Simulation summary

rev-vdW-DF2 run on OH-terminated α-cristobalite SiO2(101) with 4.9 single Si-OH groups per nm², band of the O-H stretch of hydrogen-bonded OH bonded to Hf (one mode per cell) at the reacting site before the step O-Hf(C5H5)(NMe2)(OH)* + H2O → O-Hf(C5H5)(OH)2* + HNMe2 (earlier: HfCp(NMe2)3 binds at O-H and loses NMe2 as HNMe2, then H2O replaces the grafted group's NMe2 with OH, releasing HNMe2), cell area 1.6 nm² (remark: not checked against measurements) finished: out-of-plane IR intensity per cell = 9.5 km/mol